Bi2Sn2Mg [Cmc2_1]
functional: r2SCAN+rVV10
volume per atom: 29.4 A^3/atom

Sr3GeBr2 [Immm]
functional: Boltzmann equation in r2SCAN
wave-like tunneling fraction of the lattice thermal conductivity at 300 K from the Boltzmann transport equation with r2SCAN: 8.40 %
lattice thermal conductivity anisotropy ratio κ_max/κ_min at 300 K (BTE, r2SCAN): 3.50
r2SCAN BTE phonon thermal conductivity κph in the direction of poorest heat conduction at 300 K: 0.63 W/m·K
r2SCAN BTE mode-averaged phonon linewidth normalized by frequency at 300 K: 5.66 %
direction-averaged lattice contribution to the thermal conductivity at 300 K from Boltzmann transport theory at the r2SCAN level: 1.40 W/m·K

MgSr3Si8 [R32]
functional: Meep, on r2SCAN
wire-grid polarisation extinction ratio for 193 nm light: 10.7 dB
TM transmittance of the wire-grid polarizer at 193 nm: 28 %

Zn2GeS4 [I-42m]
functional: DFT-r2SCAN
calculated density: 3.70 g/cm3
E_compound − E_competing phases: 7 meV/atom
energy of cohesion: 3.37 eV per atom